First-principles data

formula	space group	theory	volume per atom [Å^3/atom]
Hg2InNbF6	P3	r2SCAN+rVV10	17.9
Nb2AsN	P63/mmc	r2SCAN	14.2